crystal, space group, system, method, remark, result
PtSnS (100), "Pca21, no. 29", 15.3 Å thick layer, MS0, doubtful: it includes the strain energy of another functional's geometry, surface energy γ 1.15 J m⁻²
Hf2TiVO8, "Pmmm, no. 47", -, HSE06, doubtful, calculated widest gap in the density of states around EF 2.476 eV
In5GaAl3As9, "P1, no. 1", two dopants in close proximity, HSE06, -, lattice parameter along the a axis 9.350 Å; b lattice parameter 11.06 Å; lattice parameter c 11.07 Å; minimum Ga–Ga separation 4.073 Å
monoclinic Sr2ScSbO6 (010), -, 8.5 Å thick layer, HSE12s, -, calculated band gap Eg 4.07 eV
Mn4AlSnC2, P-6m2, "neutral Al vacancy, 32-atom cell", BLYP, not the ground state, "near-Fermi-level density of states (DOS, window half-width ≈ 0.4 eV) 0.671 states/eV per atom; spin polarization near EF -37.04 %; largest atomic spin magnetic moment 2.481 Bohr magnetons"
Hf2ZrNb2S10, "P3m1, no. 156", "Bi on the Nb site (site 1 of 2), 1 of 6 replaced", r2SCAN, doubtful: it includes the strain energy of another functional's geometry, energy of substitution 2.79 eV
Rh3In (001), "Pmmn, no. 59", 9.5 Å thick layer, r2SCAN, -, surface energy γ 1.70 J m⁻²
Cd4Hg2Se5Te, P3m1, "Ga substituting for Hg (site 2 of 2), 1 in 6", HSE06, -, calculated electronic gap between occupied and empty levels 0.000 eV
tetragonal yttrium dicarbide, -, "Ba on the Y site, 1 of 8 replaced", r2SCAN+D3(BJ), -, "near-Fermi-level density of states (DOS, window half-width ≈ 0.4 eV) 0.251 states/eV per atom"
YPdAuAg (100), "I-4m2, no. 119", 6.2 Å thick layer, r2SCAN+SOC, doubtful: it includes the strain energy of another functional's geometry, surface energy γ 1.21 J m⁻²
discandium carbide, "P-3m1, no. 164", "Ag on the Sc site, 25% Ag substitution", r2SCAN+SOC, -, "near-Fermi-level density of states (DOS, window half-width ≈ 0.4 eV) 0.628 states/eV per atom"
Ba2ScTaO6, "Amm2, no. 38", -, r2SCAN, -, lattice parameter along the a axis 8.306 Å; b lattice parameter 5.817 Å; lattice parameter c 5.825 Å
V4ZnAlC2 (11-20), "P-6m2, no. 187", 7.2 Å thick layer, r2SCAN+D3(BJ), -, workfunction 3.72 eV
HfAgZn, "I4mm, no. 107", -, PET-OMAD-S (machine-learned potential), -, C44 68.68 GPa; VRH Poisson's ratio 0.352
TiNi4Cu, "F-43m, no. 216", "Hf on the Ti site, 1 of 4 replaced", r2SCAN, -, energy of substitution -0.64 eV
Ca6Sb5P, "P31m, no. 157", -, HSE06, doubtful: it includes the strain energy of another functional's geometry, formation energy referenced to the P-62m phases of CaP and CaSb 13.74 meV/atom
Cs2LaAgI6 (10-10), "P-3m1, no. 164", 7.2 Å thick layer, PBEsol+D3, doubtful: it includes the strain energy of another functional's geometry, surface energy γ 0.21 J m⁻²
GaAlPSb, "Cm, no. 8", -, PET-OMAD-S (machine-learned potential), -, bulk modulus 63 GPa
Sb3Se4, -, "neutral Se vacancy (6-fold site) in a sheet, 28-atom cell, Sb-rich", r2SCAN, doubtful: it includes the strain energy of another functional's geometry, energy of formation -1.38 eV
Pt3TiTeSe7, "Cm, no. 8", "free-standing 2D crystal, 1-layer slab", HSE06+BSE, -, lowest direct exciton binding energy 0.426 eV; excitation energy of the lowest-lying bright excitonic state 0.946 eV
HfZrAu2Ge4, P4mm, "neutral Au-on-Hf antisite, 32-atom cell, from the pure elements", HSE06, doubtful: it includes the strain energy of another functional's geometry, energy of formation 3.24 eV
Al4NP3 (11-20), "R3m, no. 160", 9.2 Å thick layer, PBEsol, -, ionization potential 5.52 eV
HfPd3Te7Se, "P3m1, no. 156", "Pt on the Pd site (site 3 of 3), 1 of 9 replaced", r2SCAN, -, "near-Fermi-level density of states (DOS, window half-width ≈ 0.4 eV) 0.406 states/eV per atom"
Fr2KCdF6, I4/m, "O substituting for F (site 1 of 2), 1 in 18", HISS, "doubtful: the average over energy may be far from the value at the Fermi level itself, and can even change the other way", "near-Fermi-level density of states (DOS, window half-width ≈ 0.4 eV) 0.491 states/eV per atom"
Sr4TiCoO8, "Cmmm, no. 65", "neutral vacancy on the Sr sublattice (site 2 of 2), supercell size: 28 atoms", r2SCAN, -, total spin moment per cell 4 Bohr magnetons; largest atomic spin magnetic moment 1.283 Bohr magnetons
La3Zn8In3, "C2/m, no. 12", "Ga on the In site (8-fold site), 1 of 6 replaced", BEEF-vdW, -, "near-Fermi-level density of states (DOS, window half-width ≈ 0.4 eV) 0.557 states/eV per atom"
Heusler MnCo2Ge, -, "Ir on the Mn site, 12.5% Ir substitution", PBEsol+DMFT, -, maximum PM-phase persistent d-shell moment 3.392 Bohr magnetons; largest instantaneous d-shell moment m_inst 3.574 Bohr magnetons
HgInPSe, R3m, "Ga substituting for In, 14.3% Ga", HSE06, -, calculated widest gap in the density of states around EF 0.634 eV; calculated electronic gap between occupied and empty levels 0.634 eV
LaMnFeSi2, "I-4m2, no. 119", "neutral vacancy on the Fe sublattice, supercell size: 25 atoms", r2SCAN+rVV10, -, "near-Fermi-level density of states (DOS, window half-width ≈ 0.4 eV) 0.610 states/eV per atom; spin polarization near EF -27.12 %; total spin moment per cell 28.05 Bohr magnetons; largest atomic spin magnetic moment 3.607 Bohr magnetons"
TaNbGe, Pnma, -, r2SCAN+SOC, -, "near-Fermi-level density of states (DOS, window half-width ≈ 0.4 eV) 0.350 states/eV per atom"
LaAuAs, -, "thin film exposing the (11-20) face, roughly 9 angstroms thick, using the ordered phase's crystallographic axes, outermost gold atoms replaced by nickel", PBEsol, -, workfunction 3.24 eV
NdCoAsO (101), "P4/nmm, no. 129", 3.5 Å thick layer, PBEsol, -, surface energy γ 1.13 J m⁻²